Calculated properties

DFT (PBEsol) run on orthorhombic CsKC₂ in No. 62 finished: volume = 26.3 Å³/atom
DFT (PBEsol) run on triclinic CdZn₃S₃Se in No. 1 finished: volume = 21.3 Å³/atom
PET-OMat-S (machine-learned potential) run on triclinic K₂Sb₂SSe₃ in No. 1 finished: volume = 34.2 Å³/atom
PET-OMat-S (machine-learned potential) run on tetragonal TaCo₅Cu₂ in No. 139 (remark: doubtful: it relaxed to a cell whose proportions differ from the given one's by over 8%) finished: volume = 11.8 Å³/atom